Simulation summary

Within r2SCAN + SOC, SrAl2H2 in No. 164 (remark: The undoped crystal's own electrons and holes change the coefficient by 10 μV/K or more up to 10²⁰ per cm³ at 300 K, up to 10²⁰ at 600 K and up to 10²⁰ at 900 K, and the second set's often at heavier doping and lower temperature too. Those values, of which some even have their sign reversed, hang on the overlap, and on giving electrons and holes the same relaxation time. r2SCAN can close a real gap. HSE06 gives these bands no gap) is found to have a conductivity-to-relaxation-time ratio (undoped, a direction, 300 K) of 46 ×10¹⁸ per Ω m s, a conductivity-to-relaxation-time ratio (undoped, a direction, 600 K) of 49 ×10¹⁸ per Ω m s, a conductivity-to-relaxation-time ratio (undoped, a direction, 900 K) of 53 ×10¹⁸ per Ω m s, an intrinsic electrical conductivity in the c direction divided by the relaxation time at room temperature of 29 ×10¹⁸ per Ω m s, an intrinsic electrical conductivity in the c direction divided by the relaxation time at 600 K of 30 ×10¹⁸ per Ω m s and an intrinsic electrical conductivity in the c direction divided by the relaxation time at 900 K of 33 ×10¹⁸ per Ω m s.

Within r2SCAN + SOC, C12H10Br4Hg2N4 in No. 2 (remark: The holes are so heavy that they may hop rather than move in bands, which the calculation assumes) is found to have a largest principal value of the undoped σ/τ tensor at 900 K of 6.4e-05 ×10¹⁸ per Ω m s, a second-largest principal value of intrinsic σ/τ at 900 K of 4.8e-05 ×10¹⁸ per Ω m s and a smallest eigenvalue of the σ/τ tensor at zero doping and 900 K of 3.6e-05 ×10¹⁸ per Ω m s.

Ag5(PO4)Se in No. 129 was studied in HSE06 + SOC, where its relaxation-time-normalized electrical conductivity of the undoped crystal at 900 K equals 0.0019 ×10¹⁸ per Ω m s.

Within r2SCAN + SOC, SeS in C2 is found to have a relaxation-time-normalized electrical conductivity of the undoped crystal at 900 K of 0.00035 ×10¹⁸ per Ω m s.

Within r2SCAN + SOC, C12H2AgBr2N4 in No. 2 (remark: The undoped crystal's own electrons and holes change the coefficient by 10 μV/K or more up to 10¹⁸ per cm³ at 300 K, up to 10²⁰ at 600 K and up to 10²⁰ at 900 K, and the second set's often at heavier doping and lower temperature too. Those values hang on the gap, and on giving electrons and holes the same relaxation time. r2SCAN usually makes a gap too narrow. HSE06 gives these bands a gap of 0.55 eV) is found to have a smallest eigenvalue of the σ/τ tensor at zero doping and 300 K of 0.0039 ×10¹⁸ per Ω m s, a smallest eigenvalue of the σ/τ tensor at zero doping and 600 K of 0.17 ×10¹⁸ per Ω m s and a smallest eigenvalue of the σ/τ tensor at zero doping and 900 K of 0.57 ×10¹⁸ per Ω m s.

Within r2SCAN + SOC, Ag2ZnSiO4 in No. 7 (remark: The undoped crystal's own electrons and holes change the coefficient by 10 μV/K or more up to 10¹⁹ per cm³ at 900 K, and the second set's often at heavier doping and lower temperature too. Those values, of which some even have their sign reversed, hang on the gap, and on giving electrons and holes the same relaxation time. r2SCAN usually makes a gap too narrow. HSE06 gives these bands a gap of 2.18 eV; The holes are so heavy that they may hop rather than move in bands, which the calculation assumes) is found to have a largest principal value of the undoped σ/τ tensor at 600 K of 0.0012 ×10¹⁸ per Ω m s, a largest principal value of the undoped σ/τ tensor at 900 K of 0.051 ×10¹⁸ per Ω m s, a second-largest principal value of intrinsic σ/τ at 600 K of 0.00098 ×10¹⁸ per Ω m s, a second-largest principal value of intrinsic σ/τ at 900 K of 0.043 ×10¹⁸ per Ω m s, a smallest eigenvalue of the σ/τ tensor at zero doping and 600 K of 0.00083 ×10¹⁸ per Ω m s and a smallest eigenvalue of the σ/τ tensor at zero doping and 900 K of 0.036 ×10¹⁸ per Ω m s.

Within r2SCAN + SOC, Pt2SeS3 in No. 12 (remark: The undoped crystal's own electrons and holes change the coefficient by 10 μV/K or more up to 10¹⁹ per cm³ at 900 K, and the second set's often at heavier doping and lower temperature too. Those values, of which some even have their sign reversed, hang on the gap, and on giving electrons and holes the same relaxation time. r2SCAN usually makes a gap too narrow. HSE06 gives these bands a gap of 1.45 eV) is found to have a relaxation-time-normalized electrical conductivity of the undoped crystal at 600 K of 0.0016 ×10¹⁸ per Ω m s and a relaxation-time-normalized electrical conductivity of the undoped crystal at 900 K of 0.064 ×10¹⁸ per Ω m s.

Sn3Se2S2 in No. 12 was studied in HSE06 + SOC, where its largest principal value of the undoped σ/τ tensor at 600 K equals 0.00097 ×10¹⁸ per Ω m s, its largest principal value of the undoped σ/τ tensor at 900 K equals 0.035 ×10¹⁸ per Ω m s, its second-largest principal value of intrinsic σ/τ at 600 K equals 0.00079 ×10¹⁸ per Ω m s, its second-largest principal value of intrinsic σ/τ at 900 K equals 0.027 ×10¹⁸ per Ω m s, its smallest eigenvalue of the σ/τ tensor at zero doping and 600 K equals 0.00039 ×10¹⁸ per Ω m s and its smallest eigenvalue of the σ/τ tensor at zero doping and 900 K equals 0.014 ×10¹⁸ per Ω m s.

KHgAs in No. 194 was studied in r2SCAN + SOC (remark: The undoped crystal's own electrons and holes change the coefficient by 10 μV/K or more up to 10²⁰ per cm³ at 300 K, up to 10²⁰ at 600 K and up to 10²⁰ at 900 K, and the second set's often at heavier doping and lower temperature too. Those values, of which some even have their sign reversed, hang on the gap, and on giving electrons and holes the same relaxation time. r2SCAN usually makes a gap too narrow. HSE06 gives these bands a gap of 0.18 eV), where its conductivity-to-relaxation-time ratio (undoped, a direction, 300 K) equals 2.9 ×10¹⁸ per Ω m s, its conductivity-to-relaxation-time ratio (undoped, a direction, 600 K) equals 8.8 ×10¹⁸ per Ω m s, its conductivity-to-relaxation-time ratio (undoped, a direction, 900 K) equals 16 ×10¹⁸ per Ω m s, its intrinsic electrical conductivity in the c direction divided by the relaxation time at room temperature equals 0.081 ×10¹⁸ per Ω m s, its intrinsic electrical conductivity in the c direction divided by the relaxation time at 600 K equals 0.17 ×10¹⁸ per Ω m s and its intrinsic electrical conductivity in the c direction divided by the relaxation time at 900 K equals 0.21 ×10¹⁸ per Ω m s.

stannite Cu2CdGeSe4 in I-42m was studied in r2SCAN + SOC (remark: The undoped crystal's own electrons and holes change the coefficient by 10 μV/K or more up to 10¹⁹ per cm³ at 300 K, up to 10¹⁹ at 600 K and up to 10²⁰ at 900 K, and the second set's often at heavier doping and lower temperature too. Those values, of which some even have their sign reversed, hang on the gap, and on giving electrons and holes the same relaxation time. r2SCAN usually makes a gap too narrow. HSE06 gives these bands a gap of 0.82 eV), where its conductivity-to-relaxation-time ratio (undoped, a direction, 300 K) equals 0.12 ×10¹⁸ per Ω m s, its conductivity-to-relaxation-time ratio (undoped, a direction, 600 K) equals 0.76 ×10¹⁸ per Ω m s, its conductivity-to-relaxation-time ratio (undoped, a direction, 900 K) equals 1.9 ×10¹⁸ per Ω m s, its intrinsic electrical conductivity in the c direction divided by the relaxation time at room temperature equals 0.15 ×10¹⁸ per Ω m s, its intrinsic electrical conductivity in the c direction divided by the relaxation time at 600 K equals 0.93 ×10¹⁸ per Ω m s and its intrinsic electrical conductivity in the c direction divided by the relaxation time at 900 K equals 2.2 ×10¹⁸ per Ω m s.

pyrite-type ZnSe2 was studied in HSE06 + SOC, where its relaxation-time-normalized electrical conductivity of the undoped crystal at 900 K equals 0.00082 ×10¹⁸ per Ω m s.

Within r2SCAN + SOC, SrRh2B2 in Fddd (remark: The undoped crystal's own electrons and holes change the coefficient by 10 μV/K or more up to 10²¹ per cm³ at 300 K, up to 10²¹ at 600 K and up to 10²¹ at 900 K, and the second set's often at heavier doping and lower temperature too. Those values hang on the overlap, and on giving electrons and holes the same relaxation time. r2SCAN can close a real gap. HSE06 gives these bands no gap) is found to have a conductivity-to-relaxation-time ratio (undoped, a direction, 300 K) of 140 ×10¹⁸ per Ω m s, a conductivity-to-relaxation-time ratio (undoped, a direction, 600 K) of 140 ×10¹⁸ per Ω m s, a conductivity-to-relaxation-time ratio (undoped, a direction, 900 K) of 140 ×10¹⁸ per Ω m s, an undoped electrical conductivity over relaxation time along the b axis at room temperature of 120 ×10¹⁸ per Ω m s, an undoped electrical conductivity over relaxation time along the b axis at 600 K of 120 ×10¹⁸ per Ω m s and an undoped electrical conductivity over relaxation time along the b axis at 900 K of 130 ×10¹⁸ per Ω m s.

Within r2SCAN + SOC, B2 TiFe (remark: The undoped crystal's own electrons and holes change the coefficient by 10 μV/K or more up to 10²¹ per cm³ at 300 K, up to 10²¹ at 600 K and up to 10²¹ at 900 K, and the second set's often at heavier doping and lower temperature too. Those values hang on the overlap, and on giving electrons and holes the same relaxation time. HSE06 gives these bands no gap) is found to have a relaxation-time-normalized electrical conductivity of the undoped crystal at room temperature of 280 ×10¹⁸ per Ω m s, a relaxation-time-normalized electrical conductivity of the undoped crystal at 600 K of 280 ×10¹⁸ per Ω m s and a relaxation-time-normalized electrical conductivity of the undoped crystal at 900 K of 290 ×10¹⁸ per Ω m s.

ScCuGe in No. 189 was studied in HSE06 + SOC, where its conductivity-to-relaxation-time ratio (undoped, a direction, 300 K) equals 44 ×10¹⁸ per Ω m s, its conductivity-to-relaxation-time ratio (undoped, a direction, 600 K) equals 44 ×10¹⁸ per Ω m s, its conductivity-to-relaxation-time ratio (undoped, a direction, 900 K) equals 45 ×10¹⁸ per Ω m s, its intrinsic electrical conductivity in the c direction divided by the relaxation time at room temperature equals 120 ×10¹⁸ per Ω m s, its intrinsic electrical conductivity in the c direction divided by the relaxation time at 600 K equals 120 ×10¹⁸ per Ω m s and its intrinsic electrical conductivity in the c direction divided by the relaxation time at 900 K equals 120 ×10¹⁸ per Ω m s.

Within r2SCAN + SOC, AgTeSe3 in No. 12 (remark: The undoped crystal's own electrons and holes change the coefficient by 10 μV/K or more up to 10²⁰ per cm³ at 300 K, up to 10²⁰ at 600 K and up to 10²¹ at 900 K, and the second set's often at heavier doping and lower temperature too. Those values, of which some even have their sign reversed, hang on the overlap, and on giving electrons and holes the same relaxation time. r2SCAN can close a real gap. HSE06 gives these bands a gap of 0.16 eV) is found to have a smallest eigenvalue of the σ/τ tensor at zero doping and 300 K of 2.3 ×10¹⁸ per Ω m s, a smallest eigenvalue of the σ/τ tensor at zero doping and 600 K of 3.6 ×10¹⁸ per Ω m s and a smallest eigenvalue of the σ/τ tensor at zero doping and 900 K of 4.8 ×10¹⁸ per Ω m s.

L12 YAl3 was studied in r2SCAN + SOC (remark: The undoped crystal's own electrons and holes change the coefficient by 10 μV/K or more up to 10²¹ per cm³ at 300 K, up to 10²¹ at 600 K and up to 10²¹ at 900 K, and the second set's often at heavier doping and lower temperature too. Those values, of which some even have their sign reversed, hang on the overlap, and on giving electrons and holes the same relaxation time. r2SCAN can close a real gap. HSE06 gives these bands no gap), where its relaxation-time-normalized electrical conductivity of the undoped crystal at room temperature equals 720 ×10¹⁸ per Ω m s, its relaxation-time-normalized electrical conductivity of the undoped crystal at 600 K equals 720 ×10¹⁸ per Ω m s and its relaxation-time-normalized electrical conductivity of the undoped crystal at 900 K equals 720 ×10¹⁸ per Ω m s.

ZrSe5 in No. 63 was studied in HSE06 + SOC, where its intrinsic electrical conductivity in the c direction divided by the relaxation time at room temperature equals 0.19 ×10¹⁸ per Ω m s, its intrinsic electrical conductivity in the c direction divided by the relaxation time at 600 K equals 2.6 ×10¹⁸ per Ω m s and its intrinsic electrical conductivity in the c direction divided by the relaxation time at 900 K equals 7.2 ×10¹⁸ per Ω m s.

Hf2ZrSe6 in No. 12 was studied in HSE06 + SOC, where its relaxation-time-normalized electrical conductivity of the undoped crystal at 600 K equals 0.0045 ×10¹⁸ per Ω m s and its relaxation-time-normalized electrical conductivity of the undoped crystal at 900 K equals 0.10 ×10¹⁸ per Ω m s.

Within HSE06 + SOC, spinel CuInSnS4 in No. 74 is found to have a conductivity-to-relaxation-time ratio (undoped, a direction, 900 K) of 0.0047 ×10¹⁸ per Ω m s, an undoped electrical conductivity over relaxation time along the b axis at 900 K of 0.0051 ×10¹⁸ per Ω m s and an intrinsic electrical conductivity in the c direction divided by the relaxation time at 900 K of 0.0053 ×10¹⁸ per Ω m s.

SrP in No. 189 was studied in r2SCAN + SOC (remark: The undoped crystal's own electrons and holes change the coefficient by 10 μV/K or more up to 10¹⁹ per cm³ at 900 K, and the second set's often at heavier doping and lower temperature too. Those values hang on the gap, and on giving electrons and holes the same relaxation time. r2SCAN usually makes a gap too narrow. HSE06 gives these bands a gap of 1.12 eV), where its conductivity-to-relaxation-time ratio (undoped, a direction, 600 K) equals 0.0017 ×10¹⁸ per Ω m s, its conductivity-to-relaxation-time ratio (undoped, a direction, 900 K) equals 0.034 ×10¹⁸ per Ω m s, its intrinsic electrical conductivity in the c direction divided by the relaxation time at 600 K equals 0.0086 ×10¹⁸ per Ω m s and its intrinsic electrical conductivity in the c direction divided by the relaxation time at 900 K equals 0.18 ×10¹⁸ per Ω m s.

BaSr3Ge2 in Pmc21 was studied in r2SCAN + SOC (remark: The undoped crystal's own electrons and holes change the coefficient by 10 μV/K or more up to 10¹⁸ per cm³ at 600 K and up to 10¹⁹ at 900 K, and the second set's often at heavier doping and lower temperature too. Those values, of which some even have their sign reversed, hang on the gap, and on giving electrons and holes the same relaxation time. r2SCAN usually makes a gap too narrow. HSE06 gives these bands a gap of 0.54 eV), where its relaxation-time-normalized electrical conductivity of the undoped crystal at room temperature equals 0.0011 ×10¹⁸ per Ω m s, its relaxation-time-normalized electrical conductivity of the undoped crystal at 600 K equals 0.10 ×10¹⁸ per Ω m s and its relaxation-time-normalized electrical conductivity of the undoped crystal at 900 K equals 0.60 ×10¹⁸ per Ω m s.

Within r2SCAN + SOC, Bi5Nb3O15 in Pnc2 (remark: The holes are so heavy that they may hop rather than move in bands, which the calculation assumes) is found to have an undoped electrical conductivity over relaxation time along the b axis at 900 K of 0.00020 ×10¹⁸ per Ω m s.

Within r2SCAN + SOC, BaU2O7 in No. 141 (remark: The holes are so heavy that they may hop rather than move in bands, which the calculation assumes) is found to have a relaxation-time-normalized electrical conductivity of the undoped crystal at 900 K of 3.8e-05 ×10¹⁸ per Ω m s.

SrMgGe in No. 62 was studied in r2SCAN + SOC (remark: The undoped crystal's own electrons and holes change the coefficient by 10 μV/K or more up to 10¹⁹ per cm³ at 600 K and up to 10²⁰ at 900 K, and the second set's often at heavier doping and lower temperature too. Those values, of which some even have their sign reversed, hang on the gap, and on giving electrons and holes the same relaxation time. r2SCAN usually makes a gap too narrow. HSE06 gives these bands a gap of 0.35 eV), where its relaxation-time-normalized electrical conductivity of the undoped crystal at room temperature equals 0.0082 ×10¹⁸ per Ω m s, its relaxation-time-normalized electrical conductivity of the undoped crystal at 600 K equals 0.34 ×10¹⁸ per Ω m s and its relaxation-time-normalized electrical conductivity of the undoped crystal at 900 K equals 1.7 ×10¹⁸ per Ω m s.

Ag5PTe2S4 in No. 38 was studied in HSE06 + SOC, where its conductivity-to-relaxation-time ratio (undoped, a direction, 300 K) equals 0.016 ×10¹⁸ per Ω m s, its conductivity-to-relaxation-time ratio (undoped, a direction, 600 K) equals 0.16 ×10¹⁸ per Ω m s, its conductivity-to-relaxation-time ratio (undoped, a direction, 900 K) equals 0.48 ×10¹⁸ per Ω m s, its undoped electrical conductivity over relaxation time along the b axis at room temperature equals 0.11 ×10¹⁸ per Ω m s, its undoped electrical conductivity over relaxation time along the b axis at 600 K equals 1.1 ×10¹⁸ per Ω m s and its undoped electrical conductivity over relaxation time along the b axis at 900 K equals 2.5 ×10¹⁸ per Ω m s.

rock-salt HfC in Fm-3m was studied in r2SCAN + SOC (remark: The undoped crystal's own electrons and holes change the coefficient by 10 μV/K or more up to 10²¹ per cm³ at 300 K, up to 10²¹ at 600 K and up to 10²¹ at 900 K, and the second set's often at heavier doping and lower temperature too. Those values, of which some even have their sign reversed, hang on the overlap, and on giving electrons and holes the same relaxation time. r2SCAN can close a real gap. HSE06 gives these bands no gap), where its relaxation-time-normalized electrical conductivity of the undoped crystal at room temperature equals 240 ×10¹⁸ per Ω m s, its relaxation-time-normalized electrical conductivity of the undoped crystal at 600 K equals 240 ×10¹⁸ per Ω m s and its relaxation-time-normalized electrical conductivity of the undoped crystal at 900 K equals 250 ×10¹⁸ per Ω m s.

CuScTe2 in No. 12 was studied in HSE06 + SOC, where its largest principal value of the undoped σ/τ tensor at room temperature equals 0.00021 ×10¹⁸ per Ω m s, its largest principal value of the undoped σ/τ tensor at 600 K equals 0.061 ×10¹⁸ per Ω m s, its largest principal value of the undoped σ/τ tensor at 900 K equals 0.58 ×10¹⁸ per Ω m s, its second-largest principal value of intrinsic σ/τ at room temperature equals 0.00019 ×10¹⁸ per Ω m s, its second-largest principal value of intrinsic σ/τ at 600 K equals 0.056 ×10¹⁸ per Ω m s and its second-largest principal value of intrinsic σ/τ at 900 K equals 0.50 ×10¹⁸ per Ω m s.

Within HSE06 + SOC, LiBeSb in No. 186 is found to have a relaxation-time-normalized electrical conductivity of the undoped crystal at 600 K of 0.00014 ×10¹⁸ per Ω m s and a relaxation-time-normalized electrical conductivity of the undoped crystal at 900 K of 0.010 ×10¹⁸ per Ω m s.

Ag2GeO3 in Cmc21 was studied in r2SCAN + SOC (remark: The undoped crystal's own electrons and holes change the coefficient by 10 μV/K or more up to 10¹⁸ per cm³ at 300 K, up to 10²⁰ at 600 K and up to 10²⁰ at 900 K, and the second set's often at heavier doping and lower temperature too. Those values, of which some even have their sign reversed, hang on the gap, and on giving electrons and holes the same relaxation time. r2SCAN usually makes a gap too narrow. HSE06 gives these bands a gap of 1.18 eV), where its relaxation-time-normalized electrical conductivity of the undoped crystal at room temperature equals 0.025 ×10¹⁸ per Ω m s, its relaxation-time-normalized electrical conductivity of the undoped crystal at 600 K equals 0.66 ×10¹⁸ per Ω m s and its relaxation-time-normalized electrical conductivity of the undoped crystal at 900 K equals 2.4 ×10¹⁸ per Ω m s.

Within HSE06 + SOC, Ca3Al2Si2 in No. 71 is found to have a relaxation-time-normalized electrical conductivity of the undoped crystal at room temperature of 160 ×10¹⁸ per Ω m s, a relaxation-time-normalized electrical conductivity of the undoped crystal at 600 K of 160 ×10¹⁸ per Ω m s and a relaxation-time-normalized electrical conductivity of the undoped crystal at 900 K of 160 ×10¹⁸ per Ω m s.

Ca2Sn in Pnma was studied in HSE06 + SOC, where its conductivity-to-relaxation-time ratio (undoped, a direction, 300 K) equals 0.0016 ×10¹⁸ per Ω m s, its conductivity-to-relaxation-time ratio (undoped, a direction, 600 K) equals 0.19 ×10¹⁸ per Ω m s, its conductivity-to-relaxation-time ratio (undoped, a direction, 900 K) equals 1.2 ×10¹⁸ per Ω m s, its undoped electrical conductivity over relaxation time along the b axis at room temperature equals 0.0013 ×10¹⁸ per Ω m s, its undoped electrical conductivity over relaxation time along the b axis at 600 K equals 0.13 ×10¹⁸ per Ω m s and its undoped electrical conductivity over relaxation time along the b axis at 900 K equals 0.76 ×10¹⁸ per Ω m s.

Bi2OSe2 in No. 36 was studied in HSE06 + SOC, where its conductivity-to-relaxation-time ratio (undoped, a direction, 600 K) equals 0.0016 ×10¹⁸ per Ω m s, its conductivity-to-relaxation-time ratio (undoped, a direction, 900 K) equals 0.040 ×10¹⁸ per Ω m s, its undoped electrical conductivity over relaxation time along the b axis at 600 K equals 0.0016 ×10¹⁸ per Ω m s, its undoped electrical conductivity over relaxation time along the b axis at 900 K equals 0.041 ×10¹⁸ per Ω m s, its intrinsic electrical conductivity in the c direction divided by the relaxation time at 600 K equals 0.0013 ×10¹⁸ per Ω m s and its intrinsic electrical conductivity in the c direction divided by the relaxation time at 900 K equals 0.032 ×10¹⁸ per Ω m s.